When a neutral Cu vacancy in BaCaCuAl (R3m, rhombohedral) (cell size N_atoms = 28) is calculated with rev-vdW-DF2, the electronic density of states near the Fermi level (within about 0.4 eV) is 0.953 states/eV per atom.

When a Ca-on-Ba substitution (site 1 of 2) in Ba₃LaTe₄ (Cmmm, orthorhombic) (1 out of 12) is calculated with HSE06, the electronic density of states near the Fermi level (within about 0.4 eV) is 0.295 states/eV per atom.

When a (0 1 0)-oriented surface of Ga₃NP₂ (Imm2, orthorhombic) (5.5 Å thick layer) is calculated with PBEsol+D3(BJ), the IP is 5.55 eV.

We ran r2SCAN+D3(BJ)-ATM+SOC on an Al-on-As substitution in Ba₄AsSe₂ (Cmcm, orthorhombic) (25% Al doping) and found that its electronic density of states near the Fermi level (within about 0.4 eV) is 0.539 states/eV per atom.

When CsFeGaF₆ (P312, trigonal) is calculated with CAM-B3LYP, the calculated occupied-unoccupied gap is 6.830 eV and the largest on-site spin moment is 3.628 Bohr magnetons.

When a (0 0 1)-oriented surface of KLiCu₂Br₄ (I222, orthorhombic) (4.2 Å thick layer) is calculated with GW (G₀W₀@r2SCAN), the calculated electronic band gap is 5.91 eV.

We ran PBEsol on a (0 0 1)-oriented surface of cesium plutonyl chloride (C2/m, monoclinic) (5.9 Å thick layer) (remark: doubtful: the run may have ended in a false, metastable or unconverged electronic or spin state) and found that its surface formation energy is 0.06 J m-2.

When FePt₂ (I4/mmm, tetragonal) is calculated with PBEsol, the magnetization M is 1.19 μB per atom.

When a (112̄0)-oriented surface of In₃Al₂P₄Sb (R3m, rhombohedral) (8.3 Å thick layer) is calculated with PBEsol, the surface formation energy is 0.66 J m-2.

We ran vdW-DF-cx on a (1 1 0)-oriented surface of Sc₂O (I4₁/amd, tetragonal) (10.8 Å thick layer) (remark: doubtful: it includes the strain energy of another functional's geometry) and found that its surface formation energy is 2.02 J m-2.

When a neutral Na interstitial in Na3LaCl6 (R-3) (30-atom cell) is calculated with r2SCAN, the maximum atomic displacement in the host lattice is 2.495 Å.

When H₃GaNF₃ (Aem2, orthorhombic) is calculated with LDA (remark: doubtful: it includes the strain energy of another functional's geometry), the ΔHf is -1.83 eV/atom.

We ran MVS on W substituting for Si in 3C-SiC (F-43m) (1 in 27) and found that its total magnetization of the cell is 2.027 Bohr magnetons and its largest on-site spin moment is 1.363 Bohr magnetons.

When neutral O in an interstitial position in SrScAgSeTe₂ (Cmcm, orthorhombic) (36-atom simulation cell, with respect to the elemental phases) is calculated with PBEsol, the formation enthalpy is -1.80 eV.

We ran r2SCAN on Rh₃Ni (Fmmm, orthorhombic) and found that its electronic density of states near the Fermi level (within about 0.4 eV) is 1.217 states/eV per atom, its spin polarisation near the Fermi level is -15.83 %, its shear modulus (VRH average) is 134.2 GPa, its VRH Young's modulus is 343.0 GPa, its largest on-site spin moment is 0.929 Bohr magnetons and its ν (Hill average) is 0.278.

We ran vdW-DF3-opt2 on a neutral La vacancy in LaAgZn₂ (Fm3̄m, cubic) (cell size N_atoms = 32) and found that its electronic density of states near the Fermi level (within about 0.4 eV) is 0.579 states/eV per atom.

When NbMoSe₄ (R3m, rhombohedral) is calculated with r2SCAN+D3(BJ), the electronic density of states near the Fermi level (within about 0.4 eV) is 0.391 states/eV per atom.

When a (0 0 1)-oriented surface of CsRb₄Br₅ (Immm, orthorhombic) (12.2 Å thick layer) is calculated with PET-MAD-S 1.6 (machine-learned potential), the surface formation energy is 0.24 J m-2.

When a Bi-on-Zn substitution in ZnN₆ (C2, monoclinic) (1 out of 6) is calculated with HSE06, the substitution energy is 2.76 eV.

We ran BLYP on the (110) surface of YbPdBi (F-43m) (7.0 Å film) (remark: doubtful: it includes the strain energy of another functional's geometry) and found that its surface formation energy is 0.45 J m-2.

We ran rVV10 on SrPt3Ga4 (P4/mmm) and found that its electronic density of states near the Fermi level (within about 0.4 eV) is 0.438 states/eV per atom.

We ran SG4 on the (110) surface of Au2Cu3 (Immm) (8.6 Å film) and found that its E_vac − EF is 4.88 eV.

We ran rVV10 on a 2D slab of TaSnSe₄ (C2/m, monoclinic) (2 monolayers) and found that its cleavage energy Ecl is 0.42 J m-2.

We ran r2SCAN+D4 on a neutral native O interstitial in RbO₈ (P4/mmm, tetragonal) (36-atom supercell, O-rich conditions) (remark: doubtful: a missing or small moment may come from starting with too little spin, or none) and found that its formation enthalpy is 2.47 eV.